Calculated properties

r²SCAN run on MgOs₃B₄ (space group Cmcm) finished: ε′(633 nm) = 12, imaginary permittivity ε″ at 633 nm = 12
r²SCAN run on CaIr₃Si₂ (space group P6/mmm) finished: ε′(633 nm) = -5.2, imaginary permittivity ε″ at 633 nm = 10
r²SCAN run on Zr₂Be₂Al (space group P4/mbm) finished: ε′(633 nm) = 0.64, imaginary permittivity ε″ at 633 nm = 26
r²SCAN run on LaMgNiSn₂ (space group P4/nmm) finished: ε′(633 nm) = 1.8, imaginary permittivity ε″ at 633 nm = 20
r²SCAN run on Sc₃GaO (space group Pm-3m) finished: ε′(633 nm) = -0.59, imaginary permittivity ε″ at 633 nm = 19
r²SCAN run on Au4Zn3In (space group Pmma) finished: ε′(633 nm) = -20, imaginary permittivity ε″ at 633 nm = 22
r²SCAN run on La₂Ru₃RhGe₄ (space group P-4m2) finished: ε′(633 nm) = 6.7, imaginary permittivity ε″ at 633 nm = 17
r²SCAN run on YPt3Ga4 (space group P4/mmm) finished: ε′(633 nm) = -12, imaginary permittivity ε″ at 633 nm = 10